Simulation summary

Cs3WAsSe3 (Pnma, #62) was studied in DFT (r2SCAN), where its total magnetic moment per atom equals 0.00 Bohr magnetons per atom.

aluminum vanadium tungsten oxide (Al15V3W22O96) (P1, #1) was studied in hybrid DFT (HSE06), where its calculated E_gap with SO coupling equals 1.21 eV.

Within DFT (r2SCAN), CrMn5RhIr5Pd (P4/mmm) is found to have a ρ of 13.87 g/cc, a decomposition energy (negative if stable) of 17 meV atom⁻¹, a cohesive energy of 5.39 eV per atom and an electronic density of states at the Fermi level N(E_F) of 0.61 per eV per atom.

Hf8ON2 (C2/m) was studied in DFT (r2SCAN), where its cell volume per atom equals 16.7 Å^3/atom.

The (100) surface of La32CTe23 (I-4) was studied in r²SCAN+rVV10, where its specific surface energy equals 0.91 J/m^2.

Within DFT (r2SCAN), Ru6PdPt6Cu3Au5 (Cm, #8) is found to have a cell volume per atom of 14.8 Å^3/atom.

Ta7C8 (Fm-3m) was studied in DFT (r2SCAN), where its formation energy equals -0.43 eV per atom.

Within r²SCAN+rVV10, averaged at 300 K, zinc blende ZnO is found to have an avg. m_h* of 1.56 m_0. In the lab, ZnO (P63mc) shows a hole mass of 0.59 m_e (overall value).